DFT-HSE06 predicts that Rb₆Au₄BrCl in I4/mmm has a computed band gap of 1.18 eV.

DFT-HSE06 predicts that Li₂Ag₂TiSe₄ (lithium silver titanium selenide) in C222 has a computed band gap of 2.05 eV.

r2SCAN0 predicts that Ag₂CdGeTe₄ in I-42m (in the unit cell of Ag₂CdSiTe₄) has a computed band gap of 1.37 eV.

TASK predicts that Ba₂SrSO₆ in Fm-3m has a computed band gap of 5.28 eV.

DFT-HSE06 predicts that YCu₄Zn₂ intermetallic in I4/mmm has a computed band gap of 0.00 eV.

r2SCAN0+SOC gives Cs₂SrSe₂O₈ in R-3m a computed band gap of 7.59 eV.

DFT-HSE06 predicts that Co₂SbAsSe₂ in P2₁ has a computed band gap of 1.28 eV.

DFT-r2SCAN predicts that AuSbO₄ in C2/c has a computed band gap of 2.43 eV.

DFT-HSE06 gives Ca2HfTaSb4 in P2/m a computed band gap of 0.00 eV.

PBEsol+D3(BJ) predicts that BaAgN₂ (barium silver nitride) in P4/mmm has a computed band gap of 0.00 eV.

CAM-B3LYP predicts that BeMg₃Te₄ (beryllium magnesium telluride) in Cm (uniaxially strained by -0.5% along [010]) has a computed band gap of 5.94 eV.

DD-RSH-CAM predicts that PbVAsO₆ in P312 has a computed band gap of 2.15 eV.

DFT (LDA) predicts that Al₄NPAs₂ in P-42m (under biaxial strain of +1% in the (001) plane) has a computed band gap of 0.00 eV.

BLYP predicts that LiBSe2 in I-42d has a computed band gap of 2.48 eV.

DFT-HSE06 predicts that HgZn₄Te₅ (mercury zinc telluride) in Imm2 has a computed band gap of 1.60 eV.

revTPSS predicts that MgCN2 in C2/m has a computed band gap of 3.92 eV.

DFT-PBEsol predicts that TlCu₃O₂ (thallium copper oxide) in P2 (under 5 GPa pressure) has a computed band gap of 0.00 eV.

HSE12+SOC predicts that Sn₂Pb₂SeTe₃ in R3m (remark: doubtful: the gap is so narrow that the bands may be crossed or inverted) has a computed band gap of 0.13 eV.

DFT-HSE06 predicts that Sc2Co2RuIr in C2/m has a computed band gap of 0.00 eV.

HSE06+D3 gives Y₄Se₃SCl₄ in Fmm2 a computed band gap of 3.42 eV.

BEEF-vdW gives CuFePtNi₃ intermetallic in P4mm a computed band gap of 0.00 eV.

AM05 predicts that WNi₂ intermetallic in Immm has a computed band gap of 0.00 eV.

AM05 gives Ca₅VO₆ (calcium vanadium oxide) in C2/m (uniaxially strained by +2% along [010]) (remark: not the ground state) a computed band gap of 0.38 eV.

r2SCAN+D3(BJ) gives RbK₄AuAs₂ (rubidium potassium gold arsenide) in R-3m (in the unit cell of RbK₄AuSb₂) a computed band gap of 0.64 eV.

DFT (LDA) gives Sc₃BiSeTe₅ in Cm (under biaxial strain of +2% in the (100) plane) a computed band gap of 0.61 eV.

DFT-HSE06 gives TaTiCN in Pmm2 a computed band gap of 0.00 eV.

DFT-PBEsol gives Ca₃SnTe₄ (calcium tin telluride) in I-42m a computed band gap of 1.14 eV.

HSE06+D3(BJ) gives Mo₃SnS₇Te in P3m1 a computed band gap of 0.00 eV.

GW (G0W0@r2SCAN) gives InGa₄P₅ (indium gallium phosphide) in I-4m2 a computed band gap of 2.24 eV.

DFT-HSE06 gives LaFeSi₂ (lanthanum iron silicide) in C2/m a computed band gap of 0.00 eV.

HSE06+D3(BJ) predicts that CuSiSO₂ in Pmc2₁ (remark: doubtful) has a computed band gap of 0.61 eV.

HSE12 predicts that Pt₄NbW₃ intermetallic in I4/mmm has a computed band gap of 0.00 eV.